Formula, System, Method, Remark, Result
"O vacancy in the near-interface region of the SiO2/4H-SiC stack with polar interfaces, model 3", "0.8 Å into the amorphous SiO2 from interface 1, the Si face, (0001), of 4H-SiC against SiO2, at a site bonded to 2 Si, Fermi level at the VBM of 4H-SiC, against O2 molecules", HSE06, one site in one model; not checked against measurements, defect formation energy E_f for q = +2 4.84 eV; defect formation energy E_f for q = +1 5.49 eV; defect formation energy E_f for q = 0 4.40 eV
Cu(cod) adsorbed on Al/Cu-terminated θ-CuAl2(101), "cod: 1,5-cyclooctadiene", RPBE//rev-vdW-DF2, the same calculation in rev-vdW-DF2 missed its lab check, formation energy referenced to solid Cu and gas-phase CH4 and H2 9.52 eV
Si vacancy near the Si2N2O/Si(001) interface, "0.9 Å into the Si from interface 2, at a site bonded to 1 N + 1 O + 2 Si, Fermi level at the VBM of Si, against Si", HSE06, one site in one model; not checked against measurements, defect formation energy E_f for q = +1 2.56 eV
MoO(PhEt) adsorbed on Mo(321) precovered with 13.2 O per nm², "1.67 nm² cell, PhEt: ethylbenzene", optB88-vdW//rev-vdW-DF2, the same calculation in rev-vdW-DF2 missed its lab check on clean surfaces; the layer has a lower arrangement that the search missed, formation energy w.r.t. Mo(s) + CH4(g) + H2O(g) + H2(g) 4.23 eV